Calculated properties

Compound, Space group, Case, Functional, Remark, Result
palladium dioxide (PdO₂), "R-3m, #166", in the unit cell of NiO₂, PBEsol+DMFT, -, calculated bandgap energy 2.1 eV
Ca3 Mg1, "P-6m2, #187", -, r²SCAN, -, ρ_0λ along c 12.98 10⁻¹⁶ Ω m²
Cr4SeS7, Cm, -, r2SCAN+rVV10, "doubtful: a missing or small moment may come from starting with too little spin, or none", calculated bandgap energy 0.4 eV
Ba1 Ni3, "R-3m, #166", -, r²SCAN, -, average volume per atom 19 Å³/atom
Ge2 Si1, "P-62m, #189", -, PET-OMat-S (machine-learned potential), -, average volume per atom 18 Å³/atom
Al1 Ga2 Mn3, "Cmmm, #65", [010]–[001] shear strain: +3%, HSE06, doubtful, strain energy per atom 1.922 meV per atom; shear stress τ 1.194 GPa
Ba2MnO2Cl2, I4/mmm, on the lattice of Sr2MnO2Cl2, LDA+U, -, calculated bandgap energy 0.0 eV
Sc2PN, P4/mmm, at 3 GPa, optB88-vdW, -, calculated bandgap energy 0.0 eV
Cd3 Ga1 In2 P3 Se3, "Cm, #8", "under biaxial strain of +1.6% in the (010) plane, other dimensions fixed", r2SCAN+D3(BJ), -, calculated bandgap energy 0.8 eV
In1 Te2 Y1, "Amm2, #38", -, r²SCAN, without LO-TO splitting, ω_max(Γ) 169 cm^-1
AuPSeS, P1, -, r2SCAN+D3(BJ), -, E_form -0.1 eV/atom
La2TeSeHF, Imm2, -, r2SCAN+rVV10, -, hole effective mass (harmonic mean over directions) 0.788 m_e; excess enthalpy over a mechanical mixture of P-6m2 La₂TeSeH₂ and P-6m2 La₂TeSeF₂ 4.537 meV per atom